Calculations on RhCo2Ni (space group Pmm2) (+1.2% uniaxial strain along [010]) with PBEsol yield a calculated bandgap energy of 0.00 eV. Calculations on HfTiO4 (space group Pmn21) with PBE (remark: doubtful) yield a direction-averaged hole mass mh (harmonic mean) of 4.015 mₑ. Calculations on TiCr3O6 (space group R3) with PBE yield a mean density of states in a window of roughly ±0.2 eV centred on EF of 0.411 states/eV per atom, an electron spin polarization in an energy window around EF of -98.78 % and a largest local magnetic moment (spin contribution) of 2.753 μ_B. With non-SCC DFTB (tight binding), we obtain for β-Si3N4 (space group P63/m) (started as P63/m) an energy per atom referenced to the P31c structure of -2.90 meV per atom. Calculations on monoclinic AlBN2 (space group Cm) with LDA yield an E_form of -1.40 eV atom⁻¹. With r²SCAN+rVV10, we obtain for trigonal V2WMoS8 (space group P3m1) (remark: doubtful: it includes the strain energy of another functional's geometry) an E_form of -1.05 eV atom⁻¹. Calculations on hexagonal PdCd (space group P-6m2) with revPBE yield a bulk modulus B0 of 90 GPa. Calculations on Sn4P3 (space group R-3m) with r²SCAN+rVV10 (remark: doubtful) yield a mean density of states in a window of roughly ±0.2 eV centred on EF of 0.280 states/eV per atom. With PBEsol, we obtain for trigonal CuZnO2 (space group P3m1) a mean density of states in a window of roughly ±0.2 eV centred on EF of 0.682 states/eV per atom and a Fermi velocity averaged over the Fermi surface of 2.102 10⁵ m/s. Calculations on tetragonal potassium triiodide (space group I4/mmm) with PET-OMAD-S (machine-learned potential) (remark: doubtful: it includes the strain energy of another functional's geometry) yield an E_form of -0.80 eV atom⁻¹. Experimentally, KI3 (phase not stated) has a formation enthalpy of -320.5 kJ/mol (298 K). With r2SCAN, we obtain for rhombohedral Rb2Fe3SnF12 (space group R-3m) a largest local magnetic moment (spin contribution) of 3.700 μ_B. With r²SCAN+rVV10, we obtain for cubic Ba2ZrPbO6 (space group Fm-3m) (+1.5% isotropic strain within the (111) plane) a calculated lowest direct bandgap of 2.486 eV. With RPBE, we obtain for trigonal ordered In0.5Sc0.5N (space group P3m1) a calculated bandgap energy of 1.33 eV. Calculations on tetragonal BaLaMn2O6 (space group P4/mmm) (collinear AFM, moments changing sign from one (001) plane to the next) with LDA yield a mean density of states in a window of roughly ±0.2 eV centred on EF of 0.120 states/eV per atom and a largest local magnetic moment (spin contribution) of 2.709 μ_B. With PBEsol, we obtain for hexagonal RbSr2AsI2 (space group P-6m2) an E_form of -1.46 eV atom⁻¹. With GFN1-xTB (tight binding), we obtain for a sheet of MoSe2 an average two-dimensional elastic modulus E2D of 74.29 N/m.